Calculated properties

| Formula | Case | Theory | Remark | ΔE of reaction with adsorbates at infinite separation [eV] |
|---|---|---|---|---|
| HCOOH* dissociation into HCO* and OH* on Rh(111) with 6.0 preadsorbed CO per nm² | cell cross-section 1.01 nm^2 | optB88-vdW//rev-vdW-DF2 | not checked against measurements | 0.20 |